Formula & Symmetry & Method & Remark & Formation enthalpy [eV/atom] & measured \\
\hline
GeBi$_{2}$Te$_{4}$ & R3m & DFT-r2SCAN & doubtful: it includes the strain energy of another functional's geometry & -0.2 & GeBi2Te4 (R-3m): formation enthalpy = -149.8 kJ/mol, or -0.2218 eV/atom (298 K, EMF) \\
Mn6GaSn & P-6m2 & MACE-MPA-0 (machine-learned potential) & - & 0.0 & - \\